{"compound": "TlAs4F13", "space_group": "I-4", "method": "HSE06", "calculated band gap [eV]": 6.8}